DFT results

Ta2NbB2 (space group P4/mbm) by r2SCAN meta-GGA → B_0 264 GPa
SrCaAlVO₆ (space group F4̄3m, No. 216) by r2SCAN meta-GGA → B_0 194 GPa